Within r²SCAN+U+rVV10, Mn₂BiRbCl₈ [P1̄] is found to have a minimum manganese–chlorine bond distance d_min of 2.42 Å, a minimum bismuth–chlorine bond distance d_min of 2.70 Å and a minimum rubidium–chlorine bond distance d_min of 3.17 Å.
Within DFT (r2SCAN), Ga₃Zr₅Sc [P6₃/mcm] is found to have a minimum zirconium–gallium bond distance d_min of 2.79 Å, a first-neighbor distance r(Sc–Sc) of 2.93 Å and a first-neighbor distance r(Zr–Zr) of 2.93 Å.
C3H5NO [P21/c] was studied in r²SCAN+rVV10, where its minimum hydrogen–nitrogen bond distance d_min equals 1.02 Å, its minimum carbon–hydrogen bond distance d_min equals 1.08 Å and its minimum carbon–oxygen bond distance d_min equals 1.25 Å.
RuSc₃K₄O₈ [R3̄m] was studied in DFT (r2SCAN), where its minimum ruthenium–oxygen bond distance d_min equals 2.14 Å, its minimum scandium–oxygen bond distance d_min equals 2.14 Å and its minimum potassium–oxygen bond distance d_min equals 2.68 Å.
Within DFT (r2SCAN), PdRhSr₄ [C2/c] is found to have a minimum strontium–rhodium bond distance d_min of 3.01 Å and a minimum strontium–palladium bond distance d_min of 3.18 Å.
Hf₂KTe₄ [C2/m] was studied in r²SCAN+rVV10, where its minimum hafnium–tellurium bond distance d_min equals 2.88 Å and its minimum potassium–tellurium bond distance d_min equals 3.46 Å.
HfTiRh4Zn2 [P4/mmm] was studied in DFT (r2SCAN), where its minimum rhodium–zinc bond distance d_min equals 2.63 Å, its minimum titanium–rhodium bond distance d_min equals 2.63 Å and its minimum hafnium–rhodium bond distance d_min equals 2.69 Å.
Within r²SCAN+rVV10, CN₅S₅O₃F [P1̄] is found to have a minimum carbon–oxygen bond distance d_min of 1.22 Å, a minimum carbon–nitrogen bond distance d_min of 1.34 Å, a minimum sulfur–oxygen bond distance d_min of 1.43 Å, a minimum nitrogen–sulfur bond distance d_min of 1.55 Å and a minimum sulfur–fluorine bond distance d_min of 1.60 Å.
Y2Rh3GaSi4 [P-4m2] was studied in DFT (r2SCAN), where its minimum rhodium–silicon bond distance d_min equals 2.34 Å, its minimum gallium–silicon bond distance d_min equals 2.50 Å and its minimum yttrium–silicon bond distance d_min equals 3.09 Å.
InBaNaTe₃ [P2₁/m] was studied in r²SCAN+rVV10, where its minimum indium–tellurium bond distance d_min equals 2.76 Å, its minimum sodium–tellurium bond distance d_min equals 3.10 Å and its minimum barium–tellurium bond distance d_min equals 3.47 Å.
ScTiAg [Cmcm] was studied in DFT (r2SCAN), where its minimum scandium–silver bond distance d_min equals 2.90 Å and its first-neighbor distance r(Ti–Ti) equals 2.93 Å.
ordered Sr₀.₇₅Ca₀.₂₅Zn [P4/mmm] was studied in DFT (r2SCAN), where its minimum calcium–zinc bond distance d_min equals 3.17 Å and its minimum strontium–zinc bond distance d_min equals 3.34 Å.
Ga₅Cu₇Zr [Imm2] was studied in DFT (r2SCAN), where its first-neighbor distance r(Cu–Cu) equals 2.44 Å, its minimum copper–gallium bond distance d_min equals 2.47 Å and its minimum zirconium–gallium bond distance d_min equals 2.85 Å.
Ba6RhPtAg2 [P21/c] was studied in DFT (r2SCAN), where its minimum barium–rhodium bond distance d_min equals 3.05 Å, its minimum barium–platinum bond distance d_min equals 3.12 Å and its minimum barium–silver bond distance d_min equals 3.42 Å.
Be₁₇Ca₁₂O₂₉ [F4̄3m] was studied in DFT (r2SCAN), where its minimum beryllium–oxygen bond distance d_min equals 1.54 Å and its minimum calcium–oxygen bond distance d_min equals 2.33 Å.
Within DFT (r2SCAN), ordered Ba₀.₃₇₅Sr₀.₃₇₅Ca₀.₂₅ [Pmmm] is found to have a minimum strontium–calcium bond distance d_min of 4.12 Å, a minimum barium–strontium bond distance d_min of 4.15 Å and a first-neighbor distance r(Ba–Ba) of 4.20 Å.